Computed values

Within r2SCAN+rVV10, P-1 HfZrO4(001) [baddeleyite (001)] on P42/nmc ZrO2(001) is found to have a work of separation of 3.39 J/m², a shortest distance across of 2.14 Å and an interface dipole of 0.09 eV.
Within r2SCAN+rVV10, Sn(100)/ZrSe₂(0001) is found to have a shortest distance across of 3.18 Å and an interface dipole of -1.10 eV.
Within r2SCAN+rVV10 with HSE06 band edges, AlInAs₂(100) [zincblende (110)] on Sr₂PdO₃(001) is found to have a valence offset (film less substrate) of 1.33 eV and a conduction offset (film less substrate) of 0.70 eV.
α-Ga₂O₃(0001) contacted by WB₂ was studied in r²SCAN, where its interface energy equals 0.71 J/m².
a CdS₀.₃₁₂₅Se₀.₆₈₇₅/Cd₀.₃₇₅Mg₀.₆₂₅S₀.₁₂₅Se₀.₈₇₅ heterostructure on InP(001) was studied in HSE06 + spin-orbit coupling, where its electron barrier from the first layer into the second equals 0.737 eV, its hole barrier from the first layer into the second equals 0.385 eV, its theoretical first layer's gap equals 1.501 eV and its theoretical second layer's gap equals 2.622 eV.
ScPdSb(110) on NdScO₃(100) was studied in r2SCAN+rVV10 with HSE06 band edges (remark: 4f levels left out), where its valence offset (film less substrate) equals 3.85 eV and its conduction offset (film less substrate) equals -1.87 eV.
Within r²SCAN, GaN(10-10) contacted by ScB₁₂ is found to have an interface energy of 1.78 J/m².
Cmcm ZrSi(111) on P-3m1 HfS2(0001) was studied in r2SCAN+rVV10 with HSE06 band edges (remark: this method failed a lab check: a barrier's change between two metals on one substrate), where its electron barrier equals 0.24 eV and its hole barrier equals 1.61 eV.
Mg(10-11)/Ru₇B₃(10-10) was studied in r2SCAN+rVV10, where its work of separation equals 3.49 J/m², its shortest distance across equals 2.48 Å and its contact potential equals -0.98 eV.
I4/mmm Gd2BiO2(001) on Fd-3m CoAl2O4(100) was studied in r2SCAN+rVV10, where its shortest distance across equals 2.24 Å and its interface dipole equals -1.93 eV.
rhombohedral Al₂O₃(01-12) on GdAlO₃(110) was studied in r2SCAN+rVV10 with HSE06 band edges (remark: 4f levels left out), where its valence offset (film less substrate) equals 0.08 eV and its conduction offset (film less substrate) equals 1.44 eV.
4H-SiC(000-1) contacted by CuAl was studied in r²SCAN, where its interface energy equals 1.97 J/m².